First-principles data

- Ir3Si2 (P-3m1), interstitial N: r2SCAN meta-GGA N–host binding energy for a single guest atom -3.26 eV, lattice volume expansion due to a single nitrogen interstitial 8.4 Å3, ΔM_tot of the cell on adding one N atom 0.00 Bohr magnetons
- NbV2C2 (R-3m), interstitial N: r2SCAN meta-GGA N–host binding energy for a single guest atom 1.07 eV, lattice volume expansion due to a single nitrogen interstitial 3.0 Å3, ΔM_tot of the cell on adding one N atom 0.00 Bohr magnetons
- Ta3B2 (P4/mbm), interstitial N: r2SCAN meta-GGA N–host binding energy for a single guest atom 0.06 eV, lattice volume expansion due to a single nitrogen interstitial 7.4 Å3, ΔM_tot of the cell on adding one N atom 0.00 Bohr magnetons
- tetragonal Fe4Al3 (I4/mmm, #139), interstitial N atom (N_i): r2SCAN meta-GGA N–host binding energy for a single guest atom -0.11 eV, lattice volume expansion due to a single nitrogen interstitial 7.9 Å3, ΔM_tot of the cell on adding one N atom 0.42 Bohr magnetons
- C49 TiSi2 (Cmcm, #63), interstitial N atom (N_i): r2SCAN meta-GGA N–host binding energy for a single guest atom -1.08 eV, lattice volume expansion due to a single nitrogen interstitial 9.5 Å3, ΔM_tot of the cell on adding one N atom 0.00 Bohr magnetons
- AlHf4N3 (P63/mmc), interstitial N: r2SCAN meta-GGA N–host binding energy for a single guest atom 1.95 eV, lattice volume expansion due to a single nitrogen interstitial 2.5 Å3, ΔM_tot of the cell on adding one N atom 0.00 Bohr magnetons
- rhombohedral Y5Zr3N8 (R-3m, #166), N self-interstitial (N_i): r2SCAN meta-GGA N–host binding energy for a single guest atom -2.16 eV, lattice volume expansion due to a single nitrogen interstitial 11.2 Å3, ΔM_tot of the cell on adding one N atom 0.00 Bohr magnetons
- orthorhombic HfTi2N4 (Cmcm, #63), N self-interstitial (N_i): r2SCAN meta-GGA N–host binding energy for a single guest atom -3.10 eV, lattice volume expansion due to a single nitrogen interstitial 8.8 Å3, ΔM_tot of the cell on adding one N atom 0.00 Bohr magnetons
- WC-type TaN, N self-interstitial (N_i): DFT (PBEsol) N–host binding energy for a single guest atom -4.14 eV, lattice volume expansion due to a single nitrogen interstitial 11.5 Å3, ΔM_tot of the cell on adding one N atom 0.00 Bohr magnetons
- tetragonal SrNb4O6 (P4/mmm, #123), interstitial N atom (N_i): r2SCAN meta-GGA N–host binding energy for a single guest atom 0.91 eV, lattice volume expansion due to a single nitrogen interstitial 4.9 Å3, ΔM_tot of the cell on adding one N atom 0.61 Bohr magnetons
- rhombohedral Ta6Al7 (R-3m, #166), interstitial N atom (N_i): r2SCAN meta-GGA N–host binding energy for a single guest atom 0.53 eV, lattice volume expansion due to a single nitrogen interstitial 8.8 Å3, ΔM_tot of the cell on adding one N atom 0.00 Bohr magnetons
- beta-Nb2C, interstitial N atom (N_i): r2SCAN meta-GGA N–host binding energy for a single guest atom 2.20 eV, lattice volume expansion due to a single nitrogen interstitial 2.3 Å3, ΔM_tot of the cell on adding one N atom 0.00 Bohr magnetons
- TaRh4Zn3 (P4/mmm), interstitial N: r2SCAN meta-GGA N–host binding energy for a single guest atom -2.03 eV, lattice volume expansion due to a single nitrogen interstitial 9.5 Å3, ΔM_tot of the cell on adding one N atom 0.00 Bohr magnetons
- monoclinic HfSi2O6 (C2/c, #15), interstitial N atom (N_i): r2SCAN meta-GGA (remark: with one O atom pushed out of its site, with the framework broken) N–host binding energy for a single guest atom -3.93 eV
- Hf2AlN MAX phase, N self-interstitial (N_i): r2SCAN meta-GGA N–host binding energy for a single guest atom 1.81 eV, lattice volume expansion due to a single nitrogen interstitial 3.6 Å3, ΔM_tot of the cell on adding one N atom 0.00 Bohr magnetons
- HfGe (Pnma), interstitial N: DFT (PBEsol) N–host binding energy for a single guest atom -0.14 eV, lattice volume expansion due to a single nitrogen interstitial 8.9 Å3, ΔM_tot of the cell on adding one N atom 0.00 Bohr magnetons